First-principles data

formula  space group  experiment  theory  ΔEf [eV per atom]
SnVO2  #12  -  r2SCAN  -1.89
D8₈ Mn5Si3  -  formation enthalpy -200.83 kJ/mol (298 K)  r2SCAN  -0.37